First-principles data

DFT-PBE predicts that a slab cut parallel to the (100) plane of InSb (around 8 Å in thickness) has a DOS within ~0.2 eV of E_F of 0.468 states/eV per atom.
rVV10 gives the (001) surface plane of rutile-type MoO2 (6.7-Å-thick slab) a DOS within ~0.2 eV of E_F of 0.225 states/eV per atom.